Calculated properties

r2SCAN+rVV10 run on C12H10Cu3N36O2 in P-1, #2 finished: mean Bader basin volume (Cu) = 10.2 Å³, mean Bader basin volume (C) = 4.7 Å³, mean Bader basin volume (O) = 18.3 Å³, mean Bader basin volume (N) = 12.5 Å³, mean Bader basin volume (H) = 2.5 Å³
r2SCAN+rVV10 run on Tl2OsI2Br4 in C2/m finished: mean Bader basin volume (Tl) = 30.6 Å³, mean Bader basin volume (Os) = 16.1 Å³, mean Bader basin volume (I) = 39.2 Å³, mean Bader basin volume (Br) = 32.1 Å³
r2SCAN+rVV10 run on CaSn2GeTe4 in P2/m finished: mean Bader basin volume (Ca) = 14.6 Å³, mean Bader basin volume (Sn) = 25.5 Å³, mean Bader basin volume (Ge) = 21.5 Å³, mean Bader basin volume (Te) = 39.6 Å³
r2SCAN+rVV10 run on US2Cl2 in C2/m finished: mean Bader basin volume (U) = 18.4 Å³, mean Bader basin volume (S) = 27.5 Å³, mean Bader basin volume (Cl) = 29.2 Å³
r2SCAN+U+rVV10 run on KV2Br8 in C2/m, #12 finished: mean Bader basin volume (K) = 23.2 Å³, mean Bader basin volume (V) = 11.3 Å³, mean Bader basin volume (Br) = 40.9 Å³
DFT (r2SCAN) run on RhSbO4 in Imma finished: mean Bader basin volume (Rh) = 12.4 Å³, mean Bader basin volume (Sb) = 10.0 Å³, mean Bader basin volume (O) = 14.7 Å³
DFT (r2SCAN) run on Ti5Ta2Nb4 in C2/m, #12 finished: mean Bader basin volume (Ti) = 13.7 Å³, mean Bader basin volume (Ta) = 20.9 Å³, mean Bader basin volume (Nb) = 21.2 Å³
DFT (r2SCAN) run on Cs3Re2SF10 in I4/mmm, #139 finished: mean Bader basin volume (Cs) = 35.8 Å³, mean Bader basin volume (Re) = 11.4 Å³, mean Bader basin volume (S) = 29.0 Å³, mean Bader basin volume (F) = 16.2 Å³